Rh2Si (Pnma): theory against experiment

### Density
| source | value | notes |
|---|---|---|
| DFT-r2SCAN | 9.86 g/cm³ | calculated |
| r2SCAN+rVV10 | 9.95 g/cm³ | calculated |
| DFT-PBE | 9.65 g/cm³ | calculated |
| experiment | 9.899 g/cm³ | PbCl2 type, X-ray density |

### Melting point
| source | value | notes |
|---|---|---|
| PET-MAD, by thermodynamic integration, by a universal potential | 1824 K | calculated |
| experiment | 1622 °C, or 1895 K | - |